DFT results

formula	symmetry	case	functional	remark	result	expt.
MoMnCoGa	F4̄3m	-	PBEsol	-	volume 12 Å³/atom	-
HfZrFe₇	C2/m	2/2 superlattice	PBEsol	-	formation energy per atom -0.2 eV/atom	-
SrSnN2	I-42d	-	PET-OMat-S (machine-learned potential)	-	formation energy per atom -0.4 eV/atom	-
Ir₂Co₃Ni₃	Pmm2	1/1 superlattice	PBEsol	-	total magnetic moment per atom 1.0 μB/atom	-
Al2SeSCl2	Pm	-	evGW0@r2SCAN	-	calculated energy gap 5.9 eV	-
HgSbAs	R3m	-	PBEsol	-	density of states within about 0.4 eV of the Fermi energy 0.319 states/eV per atom	-
ZnO	-	-	rigid-ion Morse (force field)	-	Voigt–Reuss–Hill shear modulus 39.18 GPa; Young's modulus E in the Hill approximation 108.2 GPa; elastic constant C11 213.2 GPa; elastic constant C12 140.1 GPa; elastic constant C13 121.1 GPa; elastic constant C33 178.0 GPa	shear modulus = 44.2 GPa (zincite, polycrystal, 298 K, 99% dense, ultrasonic interferometry), Young's modulus = 124 GPa (wurtzite), C11 = 209.7 GPa (single crystal), C12 = 117.7 GPa (300 K), C13 = 104 GPa (zincite, single crystal, 298 K), C33 = 218 GPa (zincite, single crystal, 298 K)
YLuAg₂Te₄	P3̄m1	1/1 superlattice	LDA	doubtful: it includes the strain energy of another functional's geometry	formation energy per atom -0.8 eV/atom	-
Ti₂MoCu	P4/mmm	-	RPA@r2SCAN	-	formation energy per atom -0.1 eV/atom	-
LaPdGe₂	Cmcm	-	AM05	-	calculated energy gap 0.0 eV	-
delafossite CuGaO₂	R3̄m	-	PBEsol	doubtful	harmonic average of the effective mass of holes over crystal directions 1.431 m0	-
MoPdCoNiGe₂	P4mm	2/2 superlattice	TASK	doubtful: the average over energy may be far from the value at the Fermi level itself, and can even change the other way	density of states within about 0.4 eV of the Fermi energy 0.788 states/eV per atom	-